DFT results

According to HSE06 hybrid DFT, interstitial O near the interface of SiO2 on Si(110) (0.9 Å into the amorphous SiO2 from interface 2, bonded to 2 Si at charge 0) (remark: one site in one model; shallow levels aren't counted; the defect moves or rebonds away from this site) has a stable charge across the gap of Si of 0.00 e.